DFT results

When Sc at the Σ17 (530)[001] symmetric tilt boundary in bcc Mo (substituting on the most compressed Mo site, one solute atom per 0.87 nm²) is calculated with r2SCAN (remark: this method missed its lab check), the E_seg vs. substitutional solute in bulk Mo (E_seg < 0: segregation favored) is 0.35 eV.